Simulation summary

ordered Cd1.5Mg0.5SnO4 (Pm), -1% (100) biaxial strain by SevenNet-l3i5 (machine-learned potential) -> strain energy per atom 1.727 meV per atom, average in-plane stress (tensile positive) -2.194 GPa
Sn2Si3 (C2/m), +1.2% shear strain between [001] and [010] by PET-MAD-S 1.6 (machine-learned potential) -> strain energy per atom 0.436 meV per atom, stress in shear 0.497 GPa
Ba2BiTaO6 (R-3), -2% biaxial strain in the (0001) plane by MACE-MPA-0 (machine-learned potential) -> strain energy per atom 9.046 meV per atom, average in-plane stress (tensile positive) -4.312 GPa
alpha-gallium(III) oxide (R-3c), +2% [0001] uniaxial strain by PET-OMAD-S (machine-learned potential) -> strain energy per atom 3.276 meV per atom, axial stress under uniaxial loading (tensile positive) 5.361 GPa
hexagonal sodium antimonide, -1.5% (0001) biaxial strain by PET-OMAD-S (machine-learned potential) -> strain energy per atom 2.348 meV per atom, average in-plane stress (tensile positive) -0.903 GPa
GdFeO3-type barium zirconium sulfide, +3% (100) biaxial strain by r²SCAN -> strain energy per atom 11.41 meV per atom, average in-plane stress (tensile positive) 2.426 GPa
Ca2TiGeN4 (I-4), -1% uniaxial strain along [100] by PBEsol -> strain energy per atom 0.292 meV per atom, axial stress under uniaxial loading (tensile positive) -1.587 GPa
Ta2Nb2AsP3 (Pmm2), +2.4% uniaxial strain along [100] by PBEsol -> strain energy per atom 6.818 meV per atom, axial stress under uniaxial loading (tensile positive) 5.822 GPa
trigonal tellurium, -0.75% (0001) biaxial strain by vdW-DF2 (remark: doubtful: it relaxed to a cell whose proportions differ from the given one's by over 8%) -> strain energy per atom 0.624 meV per atom, average in-plane stress (tensile positive) -0.270 GPa
NiFe (R-3m), -2% [11-20] uniaxial strain by MACE-MPA-0 (machine-learned potential) -> strain energy per atom 2.670 meV per atom, axial stress under uniaxial loading (tensile positive) -3.892 GPa
HfZrSeS3O2, atomically thin sheet, ε_biax = -1% in plane by PET-OMat-S (machine-learned potential) -> strain energy per atom 1.660 meV per atom, mean in-plane 2D stress (positive = tensile) -1.212 N/m
titania(B) (C2/m), -1.2% (010) biaxial strain by Buckingham (force field) -> strain energy per atom 4.272 meV per atom, average in-plane stress (tensile positive) -4.869 GPa
LiHgP (F-43m), +3% biaxial strain in the (111) plane by r2SCAN+D3(BJ) -> strain energy per atom 12.72 meV per atom, average in-plane stress (tensile positive) 3.493 GPa
silicon carbide (P-6m2), ε_biax = +3.6% in the (0001) plane, all other strains zero by LDA -> strain energy per atom 71.90 meV per atom, average in-plane stress (tensile positive) 21.96 GPa
Ti2PdAu (Pmm2), +1.5% uniaxial deformation along [001], cell otherwise fixed by EAM (force field) -> strain energy per atom 1.940 meV per atom, axial stress under uniaxial loading (tensile positive) 2.333 GPa
LaIr3Ge2 (P6/mmm), +3% uniaxial strain along [1-100] by MACE-MPA-0 (machine-learned potential) -> strain energy per atom 11.71 meV per atom, axial stress under uniaxial loading (tensile positive) 6.804 GPa
SnPtTe4 (P2/m), -2% biaxial strain in the (010) plane by LDA -> strain energy per atom 8.029 meV per atom, average in-plane stress (tensile positive) -2.552 GPa
ordered Cd0.5Hg0.5S (P3m1), +1.5% (0001) biaxial strain by PET-OMAD-S (machine-learned potential) -> strain energy per atom 3.243 meV per atom, average in-plane stress (tensile positive) 1.385 GPa
Mo2N (I41/amd), -1.5% biaxial strain in the (001) plane, other dimensions held by PET-OMat-S (machine-learned potential) -> strain energy per atom 12.91 meV per atom, average in-plane stress (tensile positive) -12.07 GPa
Ru2Cl5Br (Amm2), +1.5% biaxial strain in the (001) plane by PBE+D3(BJ) (remark: doubtful) -> strain energy per atom 1.955 meV per atom
MoSTe, atomically thin sheet, ε_biax = -1.5% in plane by Stillinger-Weber (force field) -> strain energy per atom 4.772 meV per atom, mean in-plane 2D stress (positive = tensile) -1.609 N/m
SnGeSi2O8 (Cmmm), +1.6% biaxial strain in the (001) plane, other dimensions held by MACE-MPA-0 (machine-learned potential) -> strain energy per atom 6.951 meV per atom, average in-plane stress (tensile positive) 6.912 GPa
ordered Si0.625Ge0.375 (P-43m), -1.2% (111) biaxial strain by GFN1-xTB (tight binding) -> strain energy per atom 3.466 meV per atom, average in-plane stress (tensile positive) -2.059 GPa
Co3NiSi8 (Cmmm), -4.5% biaxial strain in the (001) plane by MACE-MPA-0 (machine-learned potential) -> strain energy per atom 63.69 meV per atom, average in-plane stress (tensile positive) -18.23 GPa